Relaxed structures from a DFT study of a free-standing (211) film of 5 cation layers cut from antipolar orthorhombic (Pbca) Hf0.5Zr0.5O2; indexed on a 10.0 × 5.2 × 5.1 Å cell, Hf and Zr in alternate planes, with 4 × (O replaced by NH) on each face per 90 Å² cell

They can include metastable forms, forms that only their symmetry keeps from distorting, and reference structures, such as a clean host or a free molecule. Many lattices were held, and may come from another functional. Learned potentials proposed many of the starting structures, and made any amorphous part.

A film (8 H, 20 Hf, 8 N, 72 O and 20 Zr atoms), relaxed in r2SCAN+rVV10:
128
Lattice="7.2856 0 0 0.2476 12.3884 0 0 0 30.2" pbc="T T F"
H 4.863 7.617 7.003
H 5.151 9.204 7.118
H 7.078 5.813 7.237
H 3.684 12.246 7.311
N 5.101 8.351 7.668
O 4.187 3.386 8.234
N 7.011 5.884 8.257
O 3.251 6.17 8.302
O 2.301 9.522 8.263
N 3.554 12.333 8.324
O 7.011 0.174 8.451
O 1.369 3.194 8.949
O 6.902 10.084 8.868
Zr 1.593 11.205 9.01
Zr 4.996 5.115 9.099
Zr 6.821 7.974 9.143
Zr 3.266 1.967 9.214
Hf 1.639 5.28 9.246
Hf 3.458 8.167 9.246
Hf 5.496 11.5 9.314
Hf 7.14 1.906 9.556
O 1.562 7.361 9.81
O 5.131 1.18 9.856
N 5.254 7.037 10.035
O 1.531 0.853 10.145
O 4.278 10.028 10.078
O 6.126 3.733 10.189
O 3.272 4.811 10.487
O 1.606 10.554 10.915
O 0.682 5.446 11.126
O 6.215 11.652 11.212
O 7.068 8.449 11.26
O 3.407 2.27 11.353
O 3.381 8.061 11.464
O 7.05 1.878 11.628
O 3.567 12.21 11.935
Zr 1.482 7.25 11.982
Zr 5.031 1.041 12.053
Zr 6.892 4.03 12.147
Hf 5.372 7.414 12.117
Zr 3.391 10.173 12.059
Hf 1.693 1.164 12.249
Hf 7.3 10.308 12.32
Hf 3.507 4.139 12.376
O 5.206 5.368 12.386
O 1.544 3.268 12.737
O 5.361 9.529 12.759
O 5.181 2.922 13.043
O 1.733 9.173 13.04
O 2.503 5.881 13.134
O 0.845 12.079 13.134
O 7.087 7.04 13.36
O 5.187 0.201 13.9
O 4.366 7.638 14.089
O 2.526 1.401 14.153
O 3.52 10.57 14.2
O 7.145 4.387 14.294
O 7.178 10.156 14.459
O 3.496 4.034 14.569
O 7.077 1.941 14.871
Zr 5.228 9.384 14.921
Zr 1.525 3.165 14.987
Zr 3.364 6.156 15.052
Hf 1.872 9.549 15.137
Zr 7.167 12.307 15.079
Hf 5.425 3.311 15.165
Hf 7.262 6.286 15.249
Hf 3.566 0.069 15.303
O 1.667 7.527 15.322
O 5.304 5.42 15.653
O 1.877 11.677 15.758
O 1.629 5.076 15.954
O 5.511 11.281 16.041
O 4.404 1.814 16.085
O 6.235 8.009 16.062
O 3.562 9.211 16.328
O 1.655 2.383 16.87
O 0.885 9.766 17.042
O 6.252 3.527 17.086
O 7.052 0.298 17.191
O 3.591 6.543 17.206
O 7.257 6.189 17.484
O 3.693 12.305 17.462
O 3.532 4.102 17.812
Zr 5.276 5.311 17.856
Zr 1.744 11.54 17.899
Zr 7.1 8.308 17.964
Zr 3.425 2.054 18.111
Hf 1.892 5.443 18.074
Hf 3.754 8.413 18.185
Hf 5.648 11.681 18.152
Hf 7.313 2.207 18.252
O 5.43 9.642 18.267
O 1.754 7.574 18.606
O 5.44 1.375 18.765
O 5.372 7.187 18.903
O 1.708 1.014 18.979
O 2.785 10.145 19.005
O 0.786 4.013 19.063
O 7.384 11.255 19.296
O 5.466 4.606 19.742
O 2.634 5.683 20.028
O 7.249 8.612 20.089
O 4.719 11.812 20.093
N 3.538 2.428 20.179
O 7.253 2.086 20.434
O 3.672 8.281 20.378
Zr 1.65 7.543 20.697
Zr 3.537 10.366 20.906
Zr 5.339 1.269 20.987
Zr 7.144 4.177 20.998
Hf 5.526 7.508 21.001
Hf 1.97 1.499 21.063
Hf 3.799 4.354 21.111
Hf 7.447 10.609 21.189
O 7.363 6.287 21.285
O 2.07 11.772 21.304
O 1.748 9.292 21.789
O 5.524 3.298 21.939
N 5.539 9.494 21.892
N 1.814 3.561 21.966
O 4.567 6.077 21.953
O 6.675 12.266 21.961
N 3.596 1.079 22.549
H 5.391 9.637 22.896
H 1.726 3.614 22.985
H 3.54 0.24 23.118
H 3.844 1.825 23.197

A film (8 H, 20 Hf, 8 N, 72 O and 20 Zr atoms), relaxed in r2SCAN+rVV10:
128
Lattice="7.2856 0 0 0.2476 12.3884 0 0 0 30.2" pbc="T T F"
H 4.936 7.639 6.993
H 5.255 9.217 7.136
H 3.156 6.118 7.155
H 3.689 12.235 7.312
N 5.146 8.363 7.676
N 3.214 6.155 8.173
O 2.301 9.534 8.249
O 4.256 3.35 8.253
N 3.559 12.333 8.324
O 7.009 5.885 8.442
O 7.013 0.163 8.453
O 1.365 3.186 8.927
O 6.91 10.072 8.907
Zr 1.594 11.206 9.019
Zr 4.994 5.117 9.148
Zr 3.279 1.964 9.202
Hf 1.551 5.26 9.245
Zr 6.818 7.951 9.175
Hf 3.444 8.178 9.235
Hf 5.499 11.492 9.325
Hf 7.14 1.893 9.561
O 1.562 7.358 9.828
O 5.134 1.17 9.87
N 5.214 7.057 10.039
O 4.264 10.045 10.087
O 1.53 0.85 10.151
O 6.168 3.725 10.188
O 3.267 4.853 10.46
O 1.602 10.553 10.926
O 0.688 5.446 11.18
O 6.212 11.654 11.226
O 3.405 2.289 11.343
O 7.053 8.445 11.267
O 3.372 8.075 11.477
O 7.049 1.872 11.64
O 3.564 12.22 11.945
Zr 1.48 7.254 11.994
Zr 5.026 1.047 12.058
Hf 5.357 7.421 12.128
Zr 3.384 10.177 12.066
Zr 6.894 4.019 12.163
Hf 1.693 1.166 12.255
Hf 7.295 10.312 12.331
Hf 3.5 4.154 12.369
O 5.204 5.369 12.365
O 1.546 3.268 12.745
O 5.357 9.534 12.769
O 5.172 2.931 13.046
O 2.514 5.89 13.141
O 1.724 9.178 13.053
O 0.846 12.081 13.143
O 7.075 7.052 13.375
O 5.184 0.209 13.909
O 4.364 7.641 14.099
O 2.523 1.406 14.162
O 3.516 10.575 14.209
O 7.142 4.394 14.302
O 7.173 10.164 14.471
O 3.493 4.041 14.566
O 7.074 1.948 14.877
Zr 5.224 9.39 14.93
Zr 1.525 3.17 14.995
Zr 3.361 6.16 15.064
Hf 1.868 9.556 15.147
Zr 7.163 12.313 15.087
Hf 5.42 3.317 15.172
Hf 3.563 0.074 15.311
Hf 7.257 6.294 15.258
O 1.664 7.532 15.331
O 5.3 5.424 15.661
O 1.874 11.683 15.768
O 1.627 5.082 15.963
O 4.398 1.822 16.093
O 6.229 8.015 16.073
O 5.507 11.289 16.051
O 3.558 9.217 16.337
O 1.651 2.39 16.878
O 6.247 3.534 17.095
O 0.88 9.773 17.053
O 7.048 0.305 17.2
O 3.589 6.55 17.218
O 7.253 6.196 17.494
O 3.689 12.313 17.472
O 3.528 4.11 17.822
Zr 5.273 5.318 17.866
Zr 1.739 11.547 17.909
Zr 7.095 8.316 17.974
Zr 3.421 2.061 18.121
Hf 1.889 5.451 18.084
Hf 3.75 8.42 18.195
Hf 5.644 11.689 18.161
Hf 7.309 2.215 18.261
O 5.425 9.65 18.278
O 1.749 7.583 18.616
O 5.436 1.384 18.774
O 5.368 7.195 18.914
O 1.704 1.022 18.988
O 2.78 10.153 19.015
O 0.781 4.021 19.072
O 7.38 11.264 19.306
O 5.461 4.614 19.752
O 2.629 5.691 20.038
O 7.245 8.621 20.099
O 4.715 11.821 20.102
N 3.534 2.437 20.189
O 7.249 2.094 20.443
O 3.668 8.29 20.389
Zr 1.646 7.554 20.708
Zr 3.533 10.376 20.916
Zr 5.334 1.28 20.996
Zr 7.141 4.186 21.007
Hf 5.522 7.517 21.012
Hf 1.966 1.508 21.073
Hf 3.795 4.363 21.121
Hf 7.442 10.618 21.199
O 7.358 6.296 21.296
O 2.065 11.781 21.314
O 1.743 9.302 21.8
O 5.521 3.306 21.949
N 5.535 9.503 21.903
N 1.809 3.57 21.975
O 4.562 6.085 21.963
O 6.67 12.276 21.971
N 3.592 1.089 22.559
H 5.386 9.646 22.906
H 1.722 3.622 22.995
H 3.537 0.249 23.128
H 3.84 1.834 23.207

A film (8 H, 20 Hf, 8 N, 72 O and 20 Zr atoms), relaxed in r2SCAN+rVV10:
128
Lattice="7.2856 0 0 0.2476 12.3884 0 0 0 30.2" pbc="T T F"
H 4.937 7.636 6.989
H 5.255 9.213 7.132
H 3.156 6.115 7.15
H 3.69 12.231 7.308
N 5.147 8.36 7.672
O 4.257 3.346 8.249
N 3.215 6.151 8.169
O 2.302 9.53 8.245
N 3.56 12.329 8.32
O 7.013 0.159 8.449
O 7.011 5.882 8.438
O 1.365 3.183 8.923
O 6.911 10.068 8.903
Zr 1.594 11.202 9.015
Zr 4.996 5.114 9.143
Zr 3.279 1.961 9.198
Hf 1.552 5.257 9.242
Zr 6.819 7.947 9.171
Hf 3.445 8.175 9.231
Hf 5.499 11.488 9.321
Hf 7.141 1.89 9.556
O 1.563 7.355 9.824
O 5.135 1.166 9.866
N 5.215 7.053 10.035
O 1.53 0.847 10.146
O 4.265 10.041 10.082
O 6.169 3.722 10.184
O 3.269 4.851 10.457
O 1.603 10.549 10.921
O 0.689 5.442 11.176
O 6.212 11.65 11.222
O 3.405 2.286 11.338
O 7.055 8.44 11.264
O 3.373 8.071 11.474
O 7.049 1.869 11.635
O 3.565 12.216 11.94
Zr 1.482 7.25 11.991
Zr 5.026 1.044 12.054
Hf 5.359 7.417 12.125
Zr 3.386 10.174 12.062
Hf 1.694 1.163 12.25
Zr 6.894 4.016 12.159
Hf 7.296 10.308 12.326
Hf 3.5 4.152 12.365
O 5.205 5.365 12.362
O 1.546 3.266 12.741
O 5.358 9.529 12.764
O 5.172 2.927 13.041
O 1.726 9.174 13.049
O 2.515 5.887 13.139
O 0.847 12.078 13.138
O 7.076 7.048 13.373
O 5.186 0.206 13.904
O 4.367 7.634 14.096
O 2.525 1.402 14.155
O 3.518 10.571 14.203
O 7.141 4.392 14.3
O 7.174 10.16 14.465
O 3.496 4.04 14.564
O 7.074 1.946 14.874
Zr 5.226 9.386 14.926
Zr 1.527 3.165 14.992
Zr 3.363 6.157 15.064
Hf 1.87 9.551 15.142
Zr 7.165 12.309 15.081
Hf 5.421 3.315 15.167
Hf 3.564 0.07 15.306
Hf 7.257 6.291 15.256
O 1.666 7.526 15.331
O 5.301 5.419 15.672
O 1.877 11.677 15.76
O 1.629 5.077 15.962
O 5.509 11.285 16.044
O 4.398 1.82 16.087
O 6.232 8.012 16.069
O 3.559 9.211 16.331
O 1.66 2.381 16.868
O 0.88 9.77 17.046
O 6.234 3.525 17.095
O 7.053 0.299 17.191
O 3.596 6.542 17.222
O 7.252 6.197 17.492
O 3.691 12.308 17.464
O 3.53 4.112 17.849
Zr 5.281 5.304 17.877
Zr 1.743 11.542 17.901
Zr 7.096 8.314 17.972
Zr 3.435 2.055 18.116
Hf 1.887 5.46 18.079
Hf 3.753 8.417 18.192
Hf 5.648 11.683 18.156
Hf 7.308 2.207 18.252
O 5.429 9.64 18.269
O 1.752 7.586 18.61
O 5.44 1.37 18.763
O 5.368 7.18 18.924
O 1.717 1.026 18.982
O 0.771 4.019 19.025
O 2.782 10.153 19.004
O 7.382 11.263 19.298
O 5.465 4.583 19.789
O 2.565 5.688 20.061
O 7.245 8.622 20.096
O 4.723 11.805 20.094
N 3.569 2.418 20.189
O 7.246 2.095 20.425
O 3.664 8.301 20.375
Zr 1.645 7.565 20.709
Zr 3.531 10.382 20.91
Zr 5.347 1.269 21.006
Hf 1.966 1.523 21.044
Zr 7.26 4.206 21.01
Hf 5.508 7.519 21.023
Hf 3.823 4.361 21.088
Hf 7.441 10.616 21.193
O 7.353 6.306 21.327
O 2.057 11.788 21.283
O 1.786 3.55 21.806
O 1.742 9.312 21.802
O 4.487 6.127 21.95
N 5.53 9.503 21.903
O 6.668 12.264 21.984
N 5.545 3.326 22.08
N 3.544 1.084 22.557
H 5.382 9.653 22.906
H 3.431 0.252 23.127
H 5.656 3.343 23.096
H 3.773 1.829 23.211

A film (8 H, 20 Hf, 8 N, 72 O and 20 Zr atoms), relaxed in r2SCAN+rVV10:
128
Lattice="7.2856 0 0 0.2476 12.3884 0 0 0 30.1" pbc="T T F"
H 4.916 7.521 6.996
H 3.938 3.593 7.086
H 5.217 9.106 7.089
H 3.639 12.218 7.253
N 5.125 8.268 7.655
N 4.362 3.368 7.991
O 2.29 9.516 8.182
O 3.267 6.192 8.285
N 3.519 12.308 8.268
O 6.988 0.129 8.379
O 6.982 5.94 8.449
N 1.373 3.188 8.83
O 6.895 10.045 8.81
Zr 1.576 11.227 8.949
Zr 5.007 5.072 9.038
Zr 3.186 1.988 9.129
Zr 6.863 7.994 9.137
Hf 1.598 5.225 9.179
Hf 3.414 8.197 9.163
Hf 5.481 11.518 9.239
Hf 7.143 1.923 9.435
O 5.1 1.161 9.798
O 1.539 7.414 9.754
O 5.228 7.09 10.022
O 4.285 10.001 10.012
O 1.498 0.789 10.082
O 6.029 3.73 10.181
O 3.303 4.834 10.414
O 1.595 10.511 10.845
O 0.685 5.448 11.093
O 6.197 11.632 11.145
O 7.013 8.42 11.208
O 3.377 2.269 11.278
O 3.387 8.038 11.402
O 7.048 1.89 11.547
Zr 1.482 7.243 11.928
O 3.554 12.201 11.875
Zr 5.025 1.051 11.952
Zr 3.385 10.173 11.99
Zr 6.894 4.013 12.077
Hf 5.347 7.414 12.134
Hf 1.677 1.17 12.162
Hf 3.502 4.139 12.296
O 5.204 5.386 12.313
Hf 7.292 10.316 12.264
O 1.544 3.274 12.681
O 5.354 9.53 12.721
O 5.166 2.926 12.972
O 1.726 9.165 12.979
O 2.51 5.888 13.076
O 0.833 12.079 13.059
O 7.077 7.061 13.321
O 5.181 0.206 13.824
O 4.371 7.632 14.04
O 2.509 1.4 14.082
O 3.509 10.563 14.14
O 7.131 4.398 14.226
O 7.176 10.161 14.402
O 3.494 4.039 14.504
O 7.063 1.951 14.802
Zr 1.517 3.167 14.906
Zr 5.225 9.398 14.887
Zr 3.357 6.146 15.01
Zr 7.157 12.314 15.008
Hf 5.422 3.326 15.091
Hf 1.865 9.545 15.085
Hf 3.552 0.06 15.209
Hf 7.255 6.288 15.204
O 1.666 7.521 15.271
O 5.297 5.418 15.61
O 1.863 11.676 15.686
O 1.625 5.071 15.892
O 4.382 1.824 16.014
O 6.235 8.015 16.004
O 5.508 11.295 15.974
O 3.551 9.212 16.278
O 1.659 2.366 16.781
O 6.231 3.519 17.026
O 0.873 9.778 16.989
O 7.045 0.311 17.129
O 3.598 6.54 17.159
O 7.239 6.187 17.42
O 3.685 12.309 17.369
O 3.525 4.093 17.764
Zr 5.276 5.306 17.827
Zr 1.737 11.537 17.827
Zr 7.092 8.308 17.92
Zr 3.447 2.063 17.961
Hf 1.877 5.468 18.017
Hf 5.636 11.689 18.097
Hf 7.303 2.212 18.187
Hf 3.747 8.41 18.159
O 5.424 9.654 18.199
O 1.737 7.584 18.539
O 5.415 1.4 18.702
O 1.773 1.06 18.898
O 5.38 7.179 18.869
O 2.782 10.171 18.94
O 0.784 4.005 18.956
O 7.377 11.314 19.242
O 5.438 4.534 19.711
O 2.639 5.686 19.924
O 7.243 8.687 20.016
O 4.693 11.843 20.037
O 3.565 2.42 20.084
O 3.685 8.319 20.31
O 7.272 2.035 20.36
Zr 1.614 7.539 20.669
Hf 1.945 1.497 20.938
Zr 3.53 10.356 20.857
Zr 5.391 1.238 20.963
Zr 7.277 4.272 20.95
Hf 5.57 7.503 20.984
Hf 3.832 4.425 21.055
Hf 7.447 10.597 21.122
O 2.045 11.821 21.222
N 7.364 6.309 21.295
O 1.859 3.525 21.675
O 1.749 9.347 21.732
N 5.539 9.526 21.841
O 4.415 6.138 21.893
O 6.665 12.268 21.938
N 5.532 3.311 21.991
N 3.557 1.132 22.444
H 5.414 9.683 22.845
H 3.445 0.296 23.008
H 5.606 3.317 23.01
H 3.739 1.882 23.104

A film (8 H, 20 Hf, 8 N, 72 O and 20 Zr atoms), relaxed in r2SCAN+rVV10:
128
Lattice="7.2856 0 0 0.2476 12.3884 0 0 0 30.1" pbc="T T F"
H 4.927 7.519 6.98
H 3.946 3.595 7.076
H 5.226 9.104 7.072
H 3.648 12.221 7.24
N 5.134 8.266 7.639
N 4.37 3.367 7.98
O 2.297 9.515 8.167
O 3.275 6.19 8.273
N 3.527 12.309 8.255
O 6.995 0.13 8.365
O 6.991 5.938 8.437
N 1.381 3.187 8.819
O 6.902 10.046 8.797
Zr 1.583 11.227 8.933
Zr 5.017 5.07 9.028
Zr 3.192 1.988 9.118
Zr 6.872 7.993 9.122
Hf 3.421 8.194 9.146
Hf 1.607 5.224 9.169
Hf 5.489 11.52 9.225
Hf 7.151 1.923 9.425
O 1.546 7.413 9.739
O 5.108 1.162 9.787
O 5.236 7.09 10.007
O 4.292 10 9.995
O 1.505 0.788 10.071
O 6.039 3.729 10.172
O 3.311 4.834 10.406
O 1.602 10.512 10.828
O 0.692 5.447 11.083
O 6.204 11.633 11.131
O 7.022 8.418 11.193
O 3.385 2.269 11.267
O 3.395 8.036 11.385
O 7.056 1.89 11.538
Zr 5.032 1.052 11.942
Zr 1.491 7.241 11.914
O 3.561 12.201 11.861
Zr 3.394 10.173 11.968
Zr 6.902 4.012 12.072
Hf 5.354 7.412 12.118
Hf 1.685 1.172 12.151
Hf 7.3 10.316 12.246
Hf 3.509 4.137 12.289
O 5.212 5.385 12.303
O 1.552 3.273 12.673
O 5.362 9.529 12.702
O 5.173 2.925 12.965
O 1.734 9.164 12.959
O 0.84 12.079 13.045
O 2.518 5.888 13.065
O 7.085 7.061 13.308
O 5.19 0.204 13.812
O 4.379 7.632 14.025
O 2.512 1.397 14.072
O 3.517 10.563 14.121
O 7.141 4.396 14.222
O 7.184 10.159 14.383
O 3.501 4.04 14.499
O 7.069 1.95 14.8
Zr 1.527 3.161 14.911
Zr 5.234 9.401 14.862
Zr 3.365 6.145 14.998
Zr 7.166 12.315 14.996
Hf 5.431 3.325 15.092
Hf 1.871 9.546 15.06
Hf 3.56 0.06 15.195
Hf 7.262 6.288 15.191
O 1.675 7.522 15.256
O 5.306 5.42 15.602
O 1.869 11.673 15.667
O 1.632 5.074 15.887
O 4.381 1.823 15.999
O 6.238 8.02 15.988
O 5.52 11.291 15.959
O 3.56 9.215 16.256
O 1.672 2.374 16.782
O 6.21 3.513 17.037
O 0.883 9.773 16.967
O 7.057 0.302 17.125
O 3.605 6.539 17.148
O 3.691 12.295 17.348
O 7.247 6.205 17.406
O 3.524 4.106 17.788
Zr 5.29 5.293 17.822
Zr 1.744 11.537 17.808
Zr 7.093 8.319 17.895
Zr 3.454 2.062 17.957
Hf 1.882 5.469 18.006
Hf 3.752 8.414 18.12
Hf 5.643 11.692 18.078
Hf 7.306 2.197 18.226
O 5.426 9.648 18.19
O 1.744 7.595 18.529
O 5.394 1.379 18.674
O 5.377 7.184 18.848
O 1.799 1.037 18.884
O 0.758 4.046 18.92
O 2.78 10.159 18.927
O 7.379 11.281 19.227
O 5.437 4.586 19.735
O 2.583 5.709 19.964
O 7.243 8.638 20.013
O 4.698 11.825 20.018
O 3.563 2.442 20.078
O 3.667 8.303 20.293
N 7.263 2.066 20.391
Zr 1.633 7.549 20.634
Zr 3.529 10.371 20.831
Hf 1.931 1.483 20.928
Zr 7.266 4.091 20.942
Hf 5.525 7.507 20.944
Zr 5.402 1.235 20.963
Hf 3.827 4.415 21.059
Hf 7.437 10.592 21.111
O 7.345 6.324 21.241
O 2.038 11.794 21.213
O 1.883 3.577 21.695
O 1.745 9.312 21.72
N 5.528 9.491 21.815
O 4.443 6.15 21.895
N 5.479 3.331 22.025
O 6.625 12.206 21.952
N 3.53 1.136 22.463
H 5.385 9.656 22.815
H 3.421 0.302 23.032
H 5.569 3.301 23.042
H 3.708 1.89 23.12

A film (8 H, 20 Hf, 8 N, 72 O and 20 Zr atoms), relaxed in r2SCAN+rVV10:
128
Lattice="7.2856 0 0 0.2476 12.3884 0 0 0 30.1" pbc="T T F"
H 4.92 7.528 7.003
H 3.94 3.601 7.094
H 5.222 9.113 7.095
H 3.645 12.224 7.26
N 5.129 8.275 7.662
N 4.365 3.374 7.998
O 2.295 9.523 8.188
O 3.272 6.199 8.291
N 3.525 12.314 8.275
O 6.994 0.135 8.385
O 6.987 5.947 8.455
N 1.378 3.195 8.839
O 6.9 10.052 8.817
Zr 5.012 5.079 9.045
Zr 1.581 11.232 8.956
Zr 3.191 1.993 9.137
Zr 6.867 8 9.143
Hf 1.603 5.232 9.185
Hf 3.418 8.203 9.17
Hf 5.486 11.524 9.245
Hf 7.148 1.928 9.442
O 5.106 1.167 9.805
O 1.543 7.421 9.76
O 5.232 7.096 10.028
O 4.29 10.007 10.019
O 1.504 0.794 10.09
O 6.034 3.736 10.187
O 3.307 4.841 10.421
O 1.6 10.518 10.852
O 0.689 5.455 11.099
O 7.017 8.427 11.214
O 6.203 11.639 11.152
O 3.383 2.275 11.285
O 3.391 8.045 11.408
O 7.054 1.896 11.554
Zr 1.486 7.251 11.933
O 3.559 12.207 11.882
Zr 5.031 1.057 11.959
Zr 3.391 10.179 11.997
Zr 6.9 4.02 12.083
Hf 5.351 7.421 12.14
Hf 1.683 1.176 12.17
Hf 3.508 4.145 12.302
O 5.209 5.393 12.319
Hf 7.297 10.322 12.271
O 1.55 3.279 12.686
O 5.36 9.537 12.728
O 5.172 2.933 12.979
O 1.731 9.172 12.985
O 2.514 5.894 13.08
O 0.838 12.085 13.067
O 7.081 7.069 13.327
O 5.186 0.212 13.831
O 4.374 7.643 14.045
O 2.513 1.406 14.091
O 3.514 10.57 14.148
O 7.139 4.404 14.23
O 7.181 10.168 14.41
O 3.497 4.044 14.508
O 7.068 1.957 14.807
Zr 1.521 3.176 14.912
Zr 5.231 9.404 14.894
Zr 3.36 6.152 15.011
Zr 7.162 12.321 15.016
Hf 5.428 3.331 15.098
Hf 1.871 9.554 15.092
Hf 3.558 0.068 15.217
Hf 7.263 6.295 15.208
O 1.671 7.53 15.274
O 5.303 5.427 15.599
O 1.868 11.685 15.696
O 1.63 5.08 15.896
O 4.388 1.83 16.022
O 6.24 8.02 16.013
O 5.514 11.302 15.983
O 3.557 9.223 16.287
O 1.657 2.375 16.791
O 6.253 3.532 17.026
O 0.881 9.783 16.998
O 7.047 0.319 17.14
O 3.597 6.554 17.156
O 7.249 6.19 17.426
O 3.691 12.316 17.378
O 3.529 4.098 17.739
Zr 5.276 5.329 17.81
Zr 1.744 11.545 17.838
Zr 7.101 8.314 17.926
Zr 3.44 2.072 17.968
Hf 1.888 5.464 18.026
Hf 5.641 11.697 18.105
Hf 7.309 2.218 18.195
Hf 3.751 8.419 18.165
O 5.429 9.666 18.21
O 1.744 7.582 18.55
O 5.415 1.416 18.713
O 1.768 1.057 18.905
O 5.386 7.198 18.861
O 0.808 4.003 19.001
O 2.79 10.176 18.956
O 7.384 11.317 19.253
O 5.442 4.571 19.666
O 2.695 5.685 19.915
O 7.251 8.688 20.023
O 4.698 11.859 20.049
O 3.532 2.442 20.081
O 3.694 8.312 20.325
O 7.281 2.035 20.372
Zr 1.621 7.532 20.672
Zr 7.187 4.255 20.937
Zr 3.54 10.352 20.869
Zr 5.39 1.249 20.956
Hf 1.952 1.479 20.968
Hf 5.586 7.504 20.977
Hf 3.839 4.424 21.073
Hf 7.455 10.601 21.132
N 7.37 6.296 21.271
O 2.063 11.813 21.257
O 1.757 9.341 21.736
O 5.507 3.292 21.842
N 5.551 9.529 21.845
N 1.871 3.527 21.855
O 4.481 6.108 21.912
O 6.68 12.282 21.931
N 3.613 1.132 22.446
H 1.783 3.629 22.87
H 5.425 9.679 22.851
H 3.561 0.292 23.012
H 3.821 1.886 23.097

A film (8 H, 20 Hf, 8 N, 72 O and 20 Zr atoms), relaxed in r2SCAN+rVV10:
128
Lattice="7.2856 0 0 0.2476 12.3884 0 0 0 30.2" pbc="T T F"
H 4.864 7.621 7.005
H 5.149 9.208 7.119
H 7.076 5.817 7.239
H 3.683 12.25 7.312
N 5.1 8.356 7.669
O 4.185 3.392 8.237
N 7.009 5.889 8.26
O 3.249 6.175 8.305
O 2.298 9.526 8.263
N 3.552 12.338 8.325
O 7.009 0.18 8.452
O 6.9 10.089 8.869
O 1.368 3.2 8.95
Zr 1.591 11.209 9.01
Zr 4.994 5.121 9.104
Zr 6.82 7.98 9.145
Zr 3.263 1.972 9.215
Hf 1.637 5.286 9.249
Hf 3.457 8.171 9.247
Hf 5.495 11.506 9.314
Hf 7.138 1.912 9.556
O 1.56 7.366 9.813
O 5.129 1.187 9.856
N 5.252 7.043 10.037
O 1.528 0.858 10.144
O 4.275 10.034 10.078
O 6.126 3.739 10.191
O 3.27 4.819 10.492
O 1.604 10.56 10.915
O 0.68 5.451 11.129
O 6.212 11.659 11.212
O 7.066 8.455 11.262
O 3.404 2.278 11.353
O 3.38 8.065 11.465
O 7.047 1.885 11.628
O 3.565 12.216 11.936
Zr 1.481 7.253 11.985
Zr 5.028 1.051 12.053
Zr 6.889 4.035 12.149
Hf 5.371 7.419 12.119
Zr 3.389 10.178 12.055
Hf 1.689 1.171 12.248
Hf 7.297 10.315 12.321
Hf 3.504 4.147 12.381
O 5.206 5.374 12.388
O 1.54 3.275 12.74
O 5.357 9.534 12.759
O 5.178 2.929 13.046
O 1.731 9.178 13.041
O 2.503 5.888 13.141
O 0.84 12.088 13.133
O 7.086 7.046 13.363
O 5.185 0.209 13.899
O 4.367 7.641 14.093
O 2.523 1.407 14.15
O 3.517 10.574 14.197
O 7.139 4.395 14.301
O 7.175 10.162 14.456
O 3.498 4.043 14.577
O 7.069 1.951 14.881
Zr 5.226 9.391 14.922
Zr 1.524 3.17 14.992
Zr 3.366 6.163 15.064
Hf 1.867 9.552 15.137
Zr 7.166 12.315 15.083
Hf 5.43 3.33 15.172
Hf 3.558 0.061 15.286
Hf 7.256 6.295 15.255
O 1.666 7.531 15.33
O 5.304 5.425 15.675
O 1.867 11.68 15.746
O 1.627 5.083 15.959
O 5.516 11.294 16.038
O 4.381 1.826 16.08
O 6.235 8.024 16.058
O 3.556 9.22 16.329
O 1.67 2.38 16.859
O 0.877 9.782 17.041
O 6.208 3.518 17.114
O 7.055 0.308 17.205
O 3.603 6.546 17.22
O 3.688 12.299 17.43
O 7.243 6.21 17.479
O 3.521 4.111 17.861
Zr 5.287 5.301 17.894
Zr 1.74 11.543 17.888
Zr 3.453 2.069 18.036
Zr 7.089 8.323 17.965
Hf 1.878 5.476 18.075
Hf 3.749 8.419 18.193
Hf 5.641 11.695 18.155
Hf 7.304 2.204 18.304
O 5.422 9.653 18.266
O 1.741 7.601 18.599
O 5.392 1.384 18.752
O 5.374 7.19 18.921
O 1.796 1.044 18.96
O 0.757 4.053 18.996
O 2.776 10.163 19.002
O 7.377 11.286 19.304
O 5.435 4.593 19.808
O 2.581 5.717 20.035
O 7.241 8.644 20.085
O 4.695 11.83 20.094
O 3.561 2.449 20.154
O 3.665 8.308 20.365
N 7.26 2.073 20.468
Zr 1.631 7.555 20.704
Zr 3.527 10.377 20.905
Zr 5.401 1.241 21.04
Hf 1.928 1.489 21.004
Zr 7.264 4.099 21.019
Hf 5.523 7.513 21.016
Hf 3.824 4.423 21.132
Hf 7.435 10.596 21.187
O 7.343 6.33 21.314
O 2.036 11.799 21.286
O 1.88 3.585 21.769
O 1.742 9.317 21.794
N 5.526 9.495 21.889
O 4.441 6.157 21.969
O 6.624 12.211 22.027
N 5.476 3.337 22.099
N 3.527 1.142 22.538
H 5.382 9.658 22.89
H 3.419 0.308 23.108
H 5.564 3.309 23.116
H 3.705 1.896 23.195
